Simulation summary

Crystal, Symmetry, Functional, Remark, Formation energy [eV/atom]
InBPSb, P3m1, PET-OMat-S (machine-learned potential), -, 0.10
LaRu3GeSi, P63/mmc, SevenNet-l3i5 (machine-learned potential), -, -0.59
WMoNi6, P-6m2, PBE, -, -0.04
SnSi3C2Ge2, Pmm2, LDA, doubtful: it includes the strain energy of another functional's geometry, 0.28
SrCaZr2O6, Fm-3m, AM05, doubtful: it includes the strain energy of another functional's geometry, -3.30
Pb3C2Ge, P3m1, rev-vdW-DF2, -, 1.17
TiCrN, P3m1, RPBE, -, -0.87
K2SnI6, P4/mnc, MACE-MPA-0 (machine-learned potential), -, -1.01
Cd3MnSe4, Pmm2, MACE-MPA-0 (machine-learned potential), -, -0.59
Na2OsBr6, Fm-3m, LDA, doubtful, -0.96
Hf4TaC5, I4/mmm, PBEsol, -, -0.98
CoFeNi6, Cmmm, SevenNet-0 (machine-learned potential), -, 0.00
Co4Ni3Cu, Pmmm, optB86b-vdW, doubtful: it includes the strain energy of another functional's geometry, 0.08
MgCdZn2O4, P3m1, WC, doubtful: it includes the strain energy of another functional's geometry, -1.66
Ti3Ni3GeSi2, P-6, PW91, -, -0.75
LaSc2F9, Cmmm, PET-MAD-S 1.6 (machine-learned potential), -, -4.23